RbBa2TaO5 [Immm], biaxially strained by +1.6% in the (010) plane, cell otherwise fixed
functional: r2SCAN+D3(BJ)
remark: without LO-TO splitting
top zone-centre optical mode: 670 cm-1

Ba2Ag8ZnHg [P-6m2]
functional: DFT (PBEsol)
ρ: 8.863 g/cm³
mean nearest-neighbour (NN) spacing: 2.865 Å
lattice parameter a: 5.834 Å
unit-cell edge length c: 8.920 Å
average of the 18 shortest interatomic distances from the Ba site: 3.571 Å

Ta2CSn [R-3m]
functional: MACE-MPA-0 (machine-learned potential)
cell volume per atom: 16.3 Å3/atom

Ir2B [P63/mmc]
functional: SevenNet-0 (machine-learned potential)
remark: doubtful: it relaxed to a cell whose proportions differ from the given one's by over 8%
cell volume per atom: 11.7 Å3/atom

RbScO2 [P63/mmc]
functional: GW (G0W0 from r2SCAN)
calculated Eg^dir: 6.070 eV

HfZrTiS6 [Cm]
functional: HSE06+D3(BJ)
calculated band gap: 1.31 eV

V2MoFe [Fm-3m]
functional: DFT-LDA
electronic DOS in a window of about ±0.2 eV centered on the Fermi energy: 0.567 states/eV per atom

Mg2Cd4S3Se3 [P3m1], biaxially strained by +2% in the (0001) plane, cell otherwise fixed
functional: DFT (PBEsol)
energy difference ΔE with respect to the unstrained lattice: 7.607 meV atom⁻¹
mean in-plane stress (negative in compression): 2.279 GPa